1. alpha-quartz SiO2 (space group P3221), As on Si's site next to As on Si's site, charge +1, spin 1/2, about C1 symmetry, nucleus: Si with 4 O at 1.61 to 1.64 Å, 3.19 Å from the atom with the most spin: hybrid DFT (HSE06) (remark: this charge is never the stable one; the isotropic part lacks core polarization) isotropic HFCC of ²⁹Si -29.6 MHz, axial component b of the ²⁹Si hyperfine tensor (A∥ = a + 2b) -2.17 MHz
2. Si, germanium-vacancy complex (VSi–GeSi), charge -1, spin 3/2, about C3v symmetry, nucleus: Si with 3 Si at 2.36 to 2.37 Å, with the most spin, mean of 3 alike: hybrid DFT (HSE06) (remark: the ground state is unsure; the isotropic part lacks core polarization) isotropic HFCC of ²⁹Si -154 MHz, axial component b of the ²⁹Si hyperfine tensor (A∥ = a + 2b) -15.0 MHz
3. β-Si3N4 (space group No. 176), titanium at an interstitial site (Ti_{i}), charge 0, spin 1, about Ci symmetry, nucleus: Si with 4 N at 1.74 to 1.76 Å, 2.71 Å from the atom with the most spin, mean of 2 alike: r²SCAN on HSE06 geometries (remark: this charge is never the stable one; the isotropic part lacks core polarization) isotropic HFCC of ²⁹Si 13.7 MHz, axial component b of the ²⁹Si hyperfine tensor (A∥ = a + 2b) 1.36 MHz
4. 4H-SiC (space group No. 186), silicon–carbon divacancy (VSi–VC), 4H polytype, charge +1, spin 3/2, on the hexagonal site of C and the hexagonal site of Si, about C3v symmetry, nucleus: Si with 4 C at 1.84 to 1.90 Å, 1.84 Å from the atom with the most spin, mean of 6 alike: r²SCAN on HSE06 geometries (remark: a state with opposed spins is lower; not HSE06's ground state; the isotropic part lacks core polarization) isotropic HFCC of ²⁹Si 10.9 MHz, axial component b of the ²⁹Si hyperfine tensor (A∥ = a + 2b) 0.18 MHz